A sulfur-for-carbon substitution in 4H-silicon carbide (C_h site, net magnetic moment 0 μB when the charge is +2 and 1 μB when it is +1) was studied in hybrid DFT (HSE06) (remark: from an extrapolated curve; such values missed their lab check), where its Franck–Condon shift dFC in charge state +1, from the geometry of charge state +2 equals 0.36 eV and its Huang–Rhys factor in charge state +1, starting from the geometry of charge state +2 equals 7.6.
A nitrogen-for-oxygen substitution in IGZO in P2/m, #10 (cation-ordered structure, O site coordinated by 2 Ga + 2 Zn, average distance 1.99 Å, total magnetic moment 1 μB for q = +2 and 2 μB for q = +1, metastable configuration for q = +1) was studied in DFT (r2SCAN) (remark: one charge is never the lowest (negative U); a lower electronic state was found; one charge would lose its carrier to a band; such values missed their lab check), where its Franck–Condon shift dFC in charge state +2, from the geometry of charge state +1 equals 0.79 eV, its Huang–Rhys factor in charge state +2, starting from the geometry of charge state +1 equals 29, its effective vibrational energy ħΩ of the charge +2 state along the +2/+1 configuration coordinate equals 20 meV, its effective vibrational energy ħΩ of the charge +1 state along the +2/+1 configuration coordinate equals 13 meV and its spectral width of the emission at T = 0 K (h⁺ capture, initial q = +1) equals 0.43 eV.
Within HISS, Fe on Al's site in alpha-Al2O3 in R-3c (net spin 4 μB at charge +1 and 5 μB at charge 0, in a metastable form at charge +1) (remark: such values missed their lab check) is found to have a Franck–Condon shift dFC in charge state +1, from the geometry of charge state 0 of 1.18 eV, a Huang–Rhys factor in charge state +1, starting from the geometry of charge state 0 of 17, an effective vibrational energy ħΩ of the charge +1 state along the +1/0 configuration coordinate of 61 meV, a Franck–Condon shift dFC in charge state 0, from the geometry of charge state +1 of 1.47 eV, a Huang–Rhys factor in charge state 0, starting from the geometry of charge state +1 of 20 and an effective vibrational energy ħΩ of the charge 0 state along the +1/0 configuration coordinate of 65 meV.
Within DFT (r2SCAN), a potassium-for-gallium substitution in wurtzite gallium nitride in P6_3mc, #186 (spin magnetic moments of 0 and 1 μB in charge states +2 and +1, respectively) (remark: the spin is unsure; may be a broken-symmetry spin state; one charge would lose its carrier to a band; from an extrapolated curve; such values missed their lab check) is found to have a Franck–Condon shift dFC in charge state +2, from the geometry of charge state +1 of 0.42 eV and a Huang–Rhys factor in charge state +2, starting from the geometry of charge state +1 of 11.
Within hybrid DFT (HSE06), selenium at a substitutional site in diamond cubic silicon (spin magnetic moments of 0 and 1 μB in charge states +2 and +1, respectively) (remark: such values missed their lab check) is found to have a Franck–Condon shift dFC in charge state +2, from the geometry of charge state +1 of 0.03 eV, a Huang–Rhys factor in charge state +2, starting from the geometry of charge state +1 of 0.76, an effective vibrational energy ħΩ of the charge +2 state along the +2/+1 configuration coordinate of 37 meV, a Franck–Condon shift dFC in charge state +1, from the geometry of charge state +2 of 0.03 eV, a Huang–Rhys factor in charge state +1, starting from the geometry of charge state +2 of 0.76 and an effective vibrational energy ħΩ of the charge +1 state along the +2/+1 configuration coordinate of 37 meV.
The sodium interstitial in alpha-quartz silica in P3_221, #154 (spin magnetic moments of 0 and 1 μB in charge states +1 and 0, respectively) was studied in DFT (r2SCAN) (remark: one charge is never the lowest (negative U); such values missed their lab check), where its Franck–Condon shift dFC in charge state +1, from the geometry of charge state 0 equals 3.28 eV.
Within DD-r2SCAN, Hg on Ge's site in diamond-cubic Ge in Fd-3m (net spin 1 μB at charge -1 and 0 μB at charge -2) (remark: such values missed their lab check) is found to have a Franck–Condon shift dFC in charge state -1, from the geometry of charge state -2 of 0.03 eV, a Huang–Rhys factor in charge state -1, starting from the geometry of charge state -2 of 2.6, an effective vibrational energy ħΩ of the charge -1 state along the -1/-2 configuration coordinate of 13 meV, a Franck–Condon shift dFC in charge state -2, from the geometry of charge state -1 of 0.04 eV, a Huang–Rhys factor in charge state -2, starting from the geometry of charge state -1 of 2.9 and an effective vibrational energy ħΩ of the charge -2 state along the -1/-2 configuration coordinate of 15 meV.
A nickel-for-gallium substitution in beta-gallium oxide (on Ga bonded to 6 O at 2.00 Å on average, magnetization 1 μB per cell at charge 0 and 2 μB per cell at charge -1) was studied in HISS (remark: a lower electronic state was found; such values missed their lab check), where its Franck–Condon shift dFC in charge state 0, from the geometry of charge state -1 equals 1.24 eV, its Huang–Rhys factor in charge state 0, starting from the geometry of charge state -1 equals 23, its effective vibrational energy ħΩ of the charge 0 state along the 0/-1 configuration coordinate equals 48 meV, its Franck–Condon shift dFC in charge state -1, from the geometry of charge state 0 equals 1.36 eV, its Huang–Rhys factor in charge state -1, starting from the geometry of charge state 0 equals 28 and its effective vibrational energy ħΩ of the charge -1 state along the 0/-1 configuration coordinate equals 43 meV.
The iron interstitial in β-silicon nitride (spin magnetic moments of 4 and 3 μB in charge states +2 and +1, respectively) was studied in DFT (r2SCAN) (remark: such values missed their lab check), where its Franck–Condon shift dFC in charge state +2, from the geometry of charge state +1 equals 0.56 eV, its Huang–Rhys factor in charge state +2, starting from the geometry of charge state +1 equals 6.5, its effective vibrational energy ħΩ of the charge +2 state along the +2/+1 configuration coordinate equals 71 meV, its Franck–Condon shift dFC in charge state +1, from the geometry of charge state +2 equals 0.56 eV, its Huang–Rhys factor in charge state +1, starting from the geometry of charge state +2 equals 6.5 and its effective vibrational energy ħΩ of the charge +1 state along the +2/+1 configuration coordinate equals 71 meV.
Within HISS, the hydrogen interstitial in m-hafnium oxide (spin magnetic moments of 1 and 0 μB in charge states 0 and -1, respectively) (remark: one charge is never the lowest (negative U); such values missed their lab check) is found to have a Franck–Condon shift dFC in charge state 0, from the geometry of charge state -1 of 1.87 eV and a Franck–Condon shift dFC in charge state -1, from the geometry of charge state 0 of 2.13 eV.
Pd on Si's site in zinc-blende SiGe in F-43m (an ordered alloy, net spin 0 μB at charge 0 and 1 μB at charge -1) was studied in hybrid DFT (HSE06) (remark: the same atoms are lower as another defect; the spin is unsure; such values missed their lab check), where its Franck–Condon shift dFC in charge state 0, from the geometry of charge state -1 equals 0.16 eV, its Huang–Rhys factor in charge state 0, starting from the geometry of charge state -1 equals 15, its effective vibrational energy ħΩ of the charge 0 state along the 0/-1 configuration coordinate equals 11 meV, its Franck–Condon shift dFC in charge state -1, from the geometry of charge state 0 equals 0.14 eV, its Huang–Rhys factor in charge state -1, starting from the geometry of charge state 0 equals 16 and its effective vibrational energy ħΩ of the charge -1 state along the 0/-1 configuration coordinate equals 9 meV.
A calcium-for-aluminum substitution in wurtzite aluminum nitride (spin magnetic moments of 2 and 1 μB in charge states +1 and 0, respectively) was studied in DD-r2SCAN (remark: such values missed their lab check), where its Franck–Condon shift dFC in charge state +1, from the geometry of charge state 0 equals 0.82 eV, its Huang–Rhys factor in charge state +1, starting from the geometry of charge state 0 equals 14, its effective vibrational energy ħΩ of the charge +1 state along the +1/0 configuration coordinate equals 49 meV, its Franck–Condon shift dFC in charge state 0, from the geometry of charge state +1 equals 0.86 eV, its Huang–Rhys factor in charge state 0, starting from the geometry of charge state +1 equals 14 and its effective vibrational energy ħΩ of the charge 0 state along the +1/0 configuration coordinate equals 53 meV.